- LaNi2In (R-3m): SevenNet-0 (machine-learned potential) heat of formation -0.39 eV atom⁻¹
- Fe2Al (P-3m1, #164): LDA mean atomic volume 11.3 Å^3/atom
- Li2OsCl6 (R-3, #148), lithium-site manganese, 1 in 8: r2SCAN+rVV10 length of lattice vector a 6.180 angstrom, length of lattice vector c 17.11 angstrom, average of the 6 shortest interatomic distances from the doping site 2.522 angstrom, volumetric strain based on volume per atom 0.973 %
- Au3Ag4In2 (C2/m, #12): PET-OMat-S (machine-learned potential) wavenumber of the lowest-lying optical phonon at the Brillouin zone centre (negative if imaginary) 43.38 cm^-1